First-principles data

GGA-PBE predicts that La2TiFeO6 (space group P4/mmm) has a volume of 12.2 Å³ per atom. r²SCAN gives HfZrN2 (space group Pmmn) (-2% biaxial strain in the (001) plane) (remark: doubtful) an energy relative to the unstrained cell of 19.06 meV/atom. GGA-PBE predicts that orthorhombic TiHfSr2O6 (space group Amm2, #38) (-1.6% (001) biaxial strain) (remark: doubtful) has a hole mass (harmonic mean over directions) of 1.353 m_e. GGA-PBE predicts that trigonal BeMg2PAs (space group P3m1, #156) has a computed smallest direct gap of 2.127 eV. PET-OMat-S (machine-learned potential) predicts that Ta3Nb3C2N4 (space group Cm) (-1% biaxial strain in the (001) plane) has a volume of 10.8 Å³ per atom. r²SCAN predicts that tetragonal Zr3HfO8 (space group P-4m2, #115) (+2.4% strain along the [110] axis, no transverse cell relaxation) has an energy relative to the unstrained cell of 9.037 meV/atom and a uniaxial stress, positive in tension of 11.07 GPa. LAK gives hexagonal Cu6PtAg (space group P-6m2, #187) (remark: doubtful: it includes the strain energy of another functional's geometry) an energy of formation of -0.04 eV per atom. revTPSS predicts that tetragonal ScTaO4 (scandium tantalate) (space group I41/a, #88) has a mean electron mass of 1.63 electron masses. GGA-PBEsol predicts that Cu6AlGe (space group Pmm2) (+1% biaxial strain in the (100) plane) has a density of states within about 0.2 eV of the Fermi level of 0.282 states/eV per atom, an energy relative to the unstrained cell of 1.940 meV/atom and a mean in-plane stress, positive in tension of 2.491 GPa. LAK predicts that 4H-silicon carbide (+2% strain along the [11-20] axis, no transverse cell relaxation) has an energy relative to the unstrained cell of 6.545 meV/atom and a uniaxial stress, positive in tension of 10.03 GPa. MS2 gives LuFe2B2C (space group I4/mmm) a net moment of 0.52 μB per atom. PET-MAD-S 1.6 (machine-learned potential) predicts that Hf4TiN5 (space group I4/mmm) has an elastic constant C44 of 94.07 GPa, a Poisson's ratio (Hill average) of 0.260, a longitudinal speed of sound in a polycrystal of 5.758 km/s, a transverse speed of sound in a polycrystal of 3.279 km/s and an elastic Debye temperature of 483.6 K.